Computed values

Mo (Im-3m, #229), self-supporting film (orientation (100), thickness 1.1 nm), 7 atomic layers thick, top surface covered by an ordered fluorine overlayer at 10.1 atoms nm⁻², T = 300 K, current ∥ [001] by RPBE on rescaled r2SCAN geometries (remark: not checked against measurements) => ballistic Landauer conductance per unit width at μ − EF = -0.2 eV 11.8 G₀/nm, ballistic Landauer conductance per unit width at μ − EF = -0.1 eV 12.1 G₀/nm, ballistic Landauer conductance per unit width at μ − EF = +0.1 eV 13.6 G₀/nm, ballistic Landauer conductance per unit width at μ − EF = +0.2 eV 13.4 G₀/nm
reaction cyclo[CH(SiCl2)CHCHCHCH]* → (Cp)* + SiCl2* on Si-terminated TaSi2(10-12) by RPBE//rev-vdW-DF2 (remark: not checked against measurements) => reaction energy E_rxn, non-interacting separate adsorbates 0.00 eV
PtSi (Pnma, #62), boron on the silicon site by r2SCAN + defect scattering theory (remark: not checked against measurements; the crystal distorts easily, so it may depend on the cell; may not be converged with the cell's size) => direction-averaged residual resistivity per atomic percent in the dilute limit 10.7 μΩ cm per at.%
α-Al2O3, zinc on the aluminum site next to an oxygen-site vacancy, in the q = +1 charge state by r2SCAN => O Bader charge (one atom, 4.5 Å from the defect center) -1.68 e
asymmetric 21.8° grain boundary (1 -5 3)/(1 -17 5) (Σ21) in CsCl-type RhAl by PBEsol + Landauer transport (remark: the same calculation in r2SCAN missed its lab check on pure metals' clean boundaries) => specific resistance (resistance × area) 3.01 fΩ m², mean probability of electron backscattering into the (1 -5 3) grain for incidence from that grain 56.2 %, mean probability of electron backscattering into the (1 -17 5) grain for incidence from that grain 58.8 %, Landauer–Büttiker conductance per unit area 0.1913 ×10¹⁵ S/m²
amorphous form of InGaZnO4, O atom (neighbours Ga at 1.87 Å (which has 5 O), Zn at 1.92 Å (4 O), Zn at 1.96 Å (4 O); 2.66 Å from the defect) at an O vacancy holding two H (charge +1; as two H on metals; the missing O was bonded to 1 Ga and 2 Zn; nearest metals Zn at 1.7 Å, Zn at 2.6 Å, Ga at 3.5 Å, Zn at 3.5 Å and Zn at 3.5 Å) by HSE06 on r2SCAN geometries (remark: a learned potential made the glass; this form is never the stable one in HSE06) => spin-up minus spin-down s-electron count in the atomic PAW sphere 0.004 electrons, np↑ − np↓ within the atomic PAW sphere 0.058 electrons
a-InZnO (In:Zn = 1:3), Zn atom (bonded to 4 O at 1.94 to 2.02 Å) (the 2nd highest in coupling of 3 such), quenched, defect-free, sample ID 4 by r2SCAN with semicore states (remark: such values missed their lab check; a learned potential made the glass) => ⁶⁷Zn C_Q -17.2 MHz
TiCl4 on fluorinated wurtzite ZnO(0001) (5.6 bridging F/nm²), coverage 0.92 × 10¹⁴ cm⁻², molecular state by r2SCAN+rVV10 (remark: partly dissociated, with a bond stretched by over 18%; the slab has an unscreened polarization field; a bond of the surface opens) => net atoms-in-molecules (Bader) charge on the adsorbate -0.28 e, vacuum level shift ΔE_vac due to adsorption 0.42 eV
SiO2, recoil event initiated on the silicon sublattice, low-quartz structure, struck atom bound to 4 O, 0 K box of 180 atoms, launched at one neighbour ca. 3° off their bond line, 3° off a direct hit on a bonded atom and 109° off the c axis, O lying 1.6 Å ahead at a lateral offset of 0.1 Å by r2SCAN molecular dynamics (remark: not checked against measurements) => excess energy of the relaxed damaged cell over the undamaged cell following a recoil of 29.7 eV 9.00 eV
third intermediate in the aqueous cleavage of the Si-O bond of Si(OH)3-OB(OH)3⁻ (a cluster model of borosilicate glass) by HF with H3O⁺, 3 further explicit waters, etchant at 1 mol/L, its parts already together, associative path; at this point: adduct by B3LYP-D4/C-PCM => Si–O_LG distance (LG: leaving group) 1.860 Å, internuclear separation R(Si–F) of the new bond 1.685 Å, angle subtended at the central atom by the added group and the leaving group 175 °
H interstitial defect in the vicinity of the monoclinic HfO2(001)/a-SiO2 interface, site in a-SiO2 at 3.2 Å from interface no. 2, bound to 1 O in the +1 state and to 1 Si in the -1 state by TASK (remark: one site in one model; a metastable level in HSE06; its depth differs with its charge; the same calculation in HSE06 missed its lab check) => (+1/0) charge transition level above the VBM of monoclinic HfO2 5.35 eV, (0/-1) charge transition level above the VBM of monoclinic HfO2 2.81 eV
a-GaZnO (Ga:Zn = 5:1), Ga atom (bonded to 5 O; 3.89 Å from the defect) at an O vacancy holding one H (charge +1; as H on metal; the missing O was bonded to 3 Ga; nearest metals Ga at 1.8 Å, Ga at 2.2 Å, Ga at 2.4 Å, Ga at 3.3 Å and Ga at 3.5 Å) by HSE06 on r2SCAN geometries (remark: such values missed their lab check; a learned potential made the glass) => NQCC C_Q for Ga-71 11.7 MHz
monoclinic ZrO2 (P21/c, #14), hydrogen at an interstitial site next to hydrogen at an interstitial site, charge -1, spin 1/2, about C1 symmetry, nucleus: O with 4 Zr at 2.15 to 2.28 Å, 2.16 Å from the atom with the most spin by HSE06 (remark: this charge is never the stable one) => isotropic hyperfine parameter a for ¹⁷O 1.03 MHz, anisotropic ¹⁷O hyperfine coupling constant b (A∥ = a + 2b) -6.31 MHz, ¹⁷O quadrupolar coupling constant CQ 0.36 MHz, ηQ 0.75, site spin magnetisation (Voronoi-cell integration) 0.070 electrons, Np↑ − Np↓ in the atom's PAW sphere 0.015 electrons
zero-bias junction of FE Hf0.5Zr0.5O2(001) (Pca2_1) with Ti-terminated TiN(111) on both sides, 8 cation planes thick, ordered alloy, rock-salt TiN strained to fit the film, abrupt single-domain model, polarization counted from cubic fluorite, with 1/6 O removed for each outermost cation at its top interface, polarized toward the top interface by r2SCAN+rVV10 (remark: not checked against measurements; a band edge is near the Fermi level in r2SCAN+rVV10, so carriers may spill into the film; the reference film became distorted at an interface) => change in electron barrier height at the top interface relative to the stoichiometric interface -0.23 eV
C–C scission step star-C4* → CCC* + C* on the Al-terminated (110) facet of Al3Ti, star-C4: three bare carbon atoms around a fourth by harmonic transition-state theory on optB88-vdW//rev-vdW-DF2 (remark: the same calculation in rev-vdW-DF2 missed its lab check on barriers) => log10(k1/s⁻¹), forward step, T = 200 °C 3.6, log10(k1/s⁻¹), forward step, T = 300 °C 5.3, log10(k1/s⁻¹), forward step, T = 400 °C 6.6, log10 of the site-normalized backward rate constant in s⁻¹ at unit coverages, 300 °C -4.0
solid Ni(C6H9O2)2 (C6H9O2 has SMILES CC(=O)C(C)=C(C)[O-]), molecular crystal, space group P-1, 1 formula unit per primitive cell by r2SCAN-D4//rev-vdW-DF2 (remark: the same calculation in rev-vdW-DF2 missed its lab check on differences between like compounds; melting and decomposition are ignored; this method overstates metal-organics' vapor pressures, on average over tenfold; a free molecule has an imaginary mode) => log10 of the vapor pressure in Pa at 25 °C -5.1, log10 of the vapor pressure in Pa at 125 °C 0.5, log10 of the vapor pressure in Pa at 175 °C 2.4, log10 of the vapor pressure in Pa at 225 °C 3.9, sublimation point at 1 Torr 440 K
COOH adsorbed on Pt(111) by r2SCAN+rVV10//rev-vdW-DF2 (remark: the same calculation in rev-vdW-DF2 missed its lab check) => formation energy relative to H2O(g), CH4(g) and H2(g) 1.36 eV
dissociation of adsorbed CH3OH into adsorbed CH2OH and H on F-precovered Ir(111) (13.6 F atoms per nm²), supercell area of 1.03 nm² by RPBE//rev-vdW-DF2 (remark: not checked against measurements) => reaction energy E_rxn, non-interacting separate adsorbates 0.39 eV
polar o-HfO2 with 18.8% of the cations replaced by Al and 4.69% of the O sites left vacant as compensation, stress-free, one Hf26Al6O61 SQS, most favourable unconstrained ferroelectric reversal path identified in a cell of 32 f.u. by r2SCAN+rVV10 (remark: the polar phase is strongly distorted) => transition-state cell volume normalised by the number of cation sites 32.59 Å^3, calculated electronic band gap (at the transition state) 4.49 eV
rutile (TiO2), magnesium on the titanium site, charge -1, spin 1/2, about Cs symmetry, nucleus: O with 3 Ti at 1.93 to 2.01 Å, 2.76 Å from the atom with the most spin, mean of 2 alike by HSE06 (remark: this charge is never the stable one) => isotropic hyperfine parameter a for ¹⁷O -3.12 MHz, anisotropic ¹⁷O hyperfine coupling constant b (A∥ = a + 2b) -3.26 MHz, ¹⁷O quadrupolar coupling constant CQ 1.76 MHz, ηQ 0.72, site spin magnetisation (Voronoi-cell integration) 0.017 electrons, site-projected net spin of s character (PAW sphere) 0.001 electrons
restructured a-HfO2 with F after adsorption of 1.7 HF molecules per nm², reaction HF(g) → HF(surface, split or whole), 1.20 nm² supercell by RPBE//r2SCAN+rVV10 (remark: not checked against measurements; a rebuilt layer, which a real surface needn't reach; one patch of a glass that a learned potential made) => integral reaction energy at this coverage, averaged from zero coverage -0.79 eV, average ΔE of reaction over the coverage range from 0.8 per nm² to the present coverage -1.26 eV
Nb12O29 (C2/m, #12) by optB88-vdW//rev-vdW-DF2 (remark: not checked against measurements; has imaginary modes; open d shells are described poorly without a U) => ΔHf -2.89 eV atom⁻¹
bare monoclinic WO3(001) substrate, ordered monolayer of the alcohol C18H38O (R-OH → RO* + H*, R = octadecyl, H* on a surface anion), surface density 1.84 molecules per nm², 1 in each cell by rev-vdW-DF2 (remark: not checked against measurements; protons moved, so the layer isn't quite the equation's product) => ΔE_rxn per molecule (vs uncoated surface + gas, negative if favourable) -2.53 eV, reaction energy per unit area relative to the uncoated surface and gas-phase molecules (negative = favorable) -4.7 eV/nm²
isolated La⁰–Ta⁰ atom pair, minimum-energy electronic state among those found by scalar-relativistic r2SCAN => HOMO level at 0.4 Å separation -3.75 eV, HOMO level at 0.45 Å separation -5.05 eV, HOMO level at 0.5 Å separation -4.98 eV, HOMO level at 0.6 Å separation -2.17 eV, HOMO level at 0.7 Å separation -3.39 eV, HOMO level at 0.8 Å separation -4.22 eV
Ta(110) covered by one pseudomorphic Ti monolayer by PBEsol (remark: the added element's arrangement is assumed) => εd − EF of surface-layer Ti 1.25 eV
amorphous mixed oxide of indium, gallium and zinc in the atomic proportions 2:1:1, O atom (bonded to 1 In, 1 Ga and 2 Zn; 3.27 Å from the defect) at an O vacancy (charge 0; the missing O was bonded to 1 In, 1 Ga and 1 Zn; nearest metals Ga at 1.5 Å, In at 1.9 Å, Zn at 2.5 Å, Ga at 3.4 Å and Zn at 3.5 Å) by HSE06 on r2SCAN geometries (remark: such values missed their lab check; a learned potential made the glass) => oxygen-17 quadrupolar coupling C_Q 3.87 MHz
isolated Nb⁰–Tc⁰ atom pair, screened-to-unscreened ratio of the internuclear potential, for the lowest state found by scalar-relativistic r2SCAN (remark: not checked against measurements; r2SCAN's free Tc atom has a configuration that isn't the lowest in CCSD(T)) => screening function at r = 1.6 Å 1.88e-05, screening function at r = 1.8 Å -0.000293, screening function at r = 2 Å -0.000369
amorphous mixed oxide of indium, gallium and zinc in the atomic proportions 1:1:4, O atom (bonded to 1 Ga and 2 Zn; 2.73 Å from the defect) at an O vacancy holding two H (charge +2; as one H on metal and a hydroxyl; the missing O was bonded to 4 Zn; nearest metals Zn at 2.0 Å, Zn at 2.3 Å, Zn at 2.3 Å, Zn at 2.3 Å and Zn at 3.5 Å) by LAK on r2SCAN geometries (remark: such values missed their lab check; a learned potential made the glass) => oxygen-17 quadrupolar coupling C_Q 4.50 MHz
gaseous AsH2(SiMe3), name: (trimethylsilyl)arsine by CCSD(T)//ωB97X-D3(BJ) (remark: not checked against measurements) => ionisation energy (vertical) 9.00 eV, AIE 8.21 eV
bare TiSi2(001) in the C54 phase, reaction Hf(NEtMe)4 → C12H31HfN4* + H* (by C-H scission, with further changes of bonds; Hf(NEtMe)4 = tetrakis(ethylmethylamido)hafnium), at a gas pressure of 10 Pa, in a 1.57 nm² simulation cell by transition-state theory on r2SCAN+rVV10 (remark: this method missed its lab check on sticking probabilities; assumes that the H is carried off; includes a rearrangement of the surface; other bonds change too; the slab has a lower form) => log10 of the net rate per site in s⁻¹ at 150 °C, ignoring competing reactions -0.3, log10 of the net rate per site in s⁻¹ at 250 °C, ignoring competing reactions 2.0, log10 of the net rate per site in s⁻¹ at 350 °C, ignoring competing reactions 3.4, log10 of the net rate per site in s⁻¹ at 450 °C, ignoring competing reactions 3.9
aqueous conversion of [Fe(C3H2O4)(H2O)4]⁺ (octahedral, sextet, ligand bound by 2 carboxyl O) to [Fe(C3H3O4)(OH)(H2O)3]⁺ (octahedral, sextet, ligand bound by 2 carboxyl O, protonated at carboxyl O), balanced by liquid water; ligand, in any protonation state: malonate by LC-ωPBE-D3(BJ)/SMD//B3LYP-D4 with no outer waters (remark: not checked against measurements) => change in standard Gibbs free energy at 25 °C 18.8 kJ/mol
clean Cu(111) vs. amorphous HfO2 with 6.7 OH/nm², initial uptake of tetrakis(dimethylamido)zirconium with no inhibitor, precursor pressure at the surface 10 Pa by transition-state theory on r2SCAN+rVV10 (no better than guessing on published processes) (remark: this method missed its lab check on sticking probabilities; first steps on ideal surfaces, not a film's selectivity; one patch of a glass that a learned potential made; this approach missed its lab check on selectivity; uptake on Cu(111) may be too high; uptake on HfO2 may be too high) => log10 of the uptake selectivity for Cu(111) over HfO2 (ratio of rates) at 150 °C 0.0, log10 of the uptake selectivity for Cu(111) over HfO2 (ratio of rates) at 250 °C 0.0, log10 of the uptake selectivity for Cu(111) over HfO2 (ratio of rates) at 350 °C 0.0